First-principles data

DFT-PBEsol gives rock-salt LaAs (-3% biaxial strain in the (001) plane) a lowest ω<sub>opt</sub>(Γ) (< 0 if imaginary) of 101.1 cm-1.

DFT-PBEsol predicts that MgHgSe2 (P3m1) (-0.75% uniaxial strain along [1-100]) has a lowest ω<sub>opt</sub>(Γ) (< 0 if imaginary) of 30.67 cm-1.

DFT-PBEsol gives corundum-type Ga<sub>2</sub>O<sub>3</sub> (-1% biaxial strain in the (0001) plane) a lowest ω<sub>opt</sub>(Γ) (< 0 if imaginary) of 153.7 cm-1.

MACE-MPA-0 (machine-learned potential) gives LiIrZn2 (Fm-3m) a lowest ω<sub>opt</sub>(Γ) (< 0 if imaginary) of 144.9 cm-1.

SevenNet-l3i5 (machine-learned potential) gives Hf2 O8 Si1 Sn1 (I-4m2) a lowest ω<sub>opt</sub>(Γ) (< 0 if imaginary) of 66.25 cm-1.

DFT-PBEsol predicts that In5N3As2 (I-4m2) has a lowest ω<sub>opt</sub>(Γ) (< 0 if imaginary) of 32.79 cm-1.

MACE-MPA-0 (machine-learned potential) gives Cd4 Mg1 Te5 (Imm2) a lowest ω<sub>opt</sub>(Γ) (< 0 if imaginary) of 27.42 cm-1.

rigid-ion Morse (force field) predicts that O4 Ti1 Zr1 (P-4m2) (at 3 GPa) has a lowest ω<sub>opt</sub>(Γ) (< 0 if imaginary) of -163.0 cm-1.

DFT-r2SCAN predicts that Ge3 La1 (Pm-3m) has a lowest ω<sub>opt</sub>(Γ) (< 0 if imaginary) of -81.69 cm-1.

EAM (force field) predicts that Co2 Cu1 Ti1 (P3m1) has a lowest ω<sub>opt</sub>(Γ) (< 0 if imaginary) of 81.51 cm-1.

DFT-PBEsol predicts that Hf1 O8 Ti2 Zr1 (P-4m2) (-0.8% biaxial strain in the (110) plane) has a lowest ω<sub>opt</sub>(Γ) (< 0 if imaginary) of -128.6 cm-1, an ε<sub>∞</sub> (isotropic average) of 5.512 and a n<sub>avg</sub> (long-wavelength limit, mean over directions) of 2.348.

optB88-vdW gives double perovskite Cs2AgInBr6 (Fm-3m) a lowest ω<sub>opt</sub>(Γ) (< 0 if imaginary) of 12.09 cm-1.

PET-MAD-S 1.6 (machine-learned potential) gives orthorhombic RuB<sub>2</sub> (-1.6% uniaxial strain along [100]) a lowest ω<sub>opt</sub>(Γ) (< 0 if imaginary) of 136.6 cm-1.

DFT-r2SCAN gives I3 Pb1 Tl1 (Cmcm) a lowest ω<sub>opt</sub>(Γ) (< 0 if imaginary) of 12.11 cm-1, an ε<sub>∞</sub> (isotropic average) of 5.878 and a n<sub>avg</sub> (long-wavelength limit, mean over directions) of 2.425.

MEAM (force field) gives Al3 Pt2 (P-3m1) (-2.4% biaxial strain in the (0001) plane, other dimensions held) a lowest ω<sub>opt</sub>(Γ) (< 0 if imaginary) of 145.9 cm-1.

DFT (LDA) predicts that As1 In2 P1 (P-4m2) (+2% biaxial strain in the (100) plane) has a lowest ω<sub>opt</sub>(Γ) (< 0 if imaginary) of 60.86 cm-1.

MACE-MPA-0 (machine-learned potential) predicts that Al1 In1 N2 (Pmn2<sub>1</sub>) (at 1.5 GPa) has a lowest ω<sub>opt</sub>(Γ) (< 0 if imaginary) of 96.42 cm-1.

MACE-MPA-0 (machine-learned potential) predicts that Hf3 In1 Zr4 (Pmm2) has a lowest ω<sub>opt</sub>(Γ) (< 0 if imaginary) of 46.67 cm-1.

GFN1-xTB (tight binding) gives Ge1 Si1 (R-3m) (+3% biaxial strain in the (10-10) plane) a lowest ω<sub>opt</sub>(Γ) (< 0 if imaginary) of 76.06 cm-1.

SevenNet-l3i5 (machine-learned potential) gives SrCd2CO (P3m1) a lowest ω<sub>opt</sub>(Γ) (< 0 if imaginary) of 37.36 cm-1.

MACE-MPA-0 (machine-learned potential) gives CaRuO2S (P4/mmm) a lowest ω<sub>opt</sub>(Γ) (< 0 if imaginary) of -216.8 cm-1.

GFN1-xTB (tight binding) predicts that W2Mo2S5Se3 (P3m1) (+1.2% biaxial strain in the (0001) plane) (remark: doubtful: it relaxed to a cell whose proportions differ from the given one's by over 8%) has a lowest ω<sub>opt</sub>(Γ) (< 0 if imaginary) of 13.24 cm-1.

MACE-MPA-0 (machine-learned potential) gives O6 Pb1 Y2 Zr1 (R32) a lowest ω<sub>opt</sub>(Γ) (< 0 if imaginary) of -260.1 cm-1.

DFT-PBE predicts that Co1 Si1 Ti1 (P-62m) (-0.5% biaxial strain in the (0001) plane) has a lowest ω<sub>opt</sub>(Γ) (< 0 if imaginary) of 97.02 cm-1.

DFT-PBEsol gives FeTeSe (Pmn21) (+1.5% uniaxial strain along [010]) a lowest ω<sub>opt</sub>(Γ) (< 0 if imaginary) of 121.5 cm-1.

r2SCAN+D3(BJ)-ATM gives PtS2 (P-3m1) (+1.6% biaxial strain in the (0001) plane) (remark: doubtful: it relaxed to a cell whose proportions differ from the given one's by over 8%) a lowest ω<sub>opt</sub>(Γ) (< 0 if imaginary) of 298.0 cm-1.

PET-MAD-S 1.6 (machine-learned potential) gives Al1 As1 Ga1 Sb1 (P3m1) (-0.5% biaxial strain in the (0001) plane) a lowest ω<sub>opt</sub>(Γ) (< 0 if imaginary) of 57.26 cm-1.

PET-OMAD-S (machine-learned potential) predicts that In2GaP3 (Imm2) (+1.6% uniaxial strain along [010], other dimensions held) has a lowest ω<sub>opt</sub>(Γ) (< 0 if imaginary) of 66.06 cm-1.

DFT-PBE predicts that Mg1 O2 Pb1 (P4/nmm) has a lowest ω<sub>opt</sub>(Γ) (< 0 if imaginary) of 22.98 cm-1, an ε<sub>∞</sub> (isotropic average) of 5.939 and a n<sub>avg</sub> (long-wavelength limit, mean over directions) of 2.437.

DFT-PBE predicts that L12 ScAl<sub>3</sub> (Pm-3m) has a lowest ω<sub>opt</sub>(Γ) (< 0 if imaginary) of 231.3 cm-1.

PET-MAD-S 1.6 (machine-learned potential) predicts that Ge3Si (R-3m) (+1.5% biaxial strain in the (0001) plane) has a lowest ω<sub>opt</sub>(Γ) (< 0 if imaginary) of 53.60 cm-1.

optB88-vdW predicts that a sheet of SbVC2 has a lowest ω<sub>opt</sub>(Γ) (< 0 if imaginary) of 103.2 cm-1.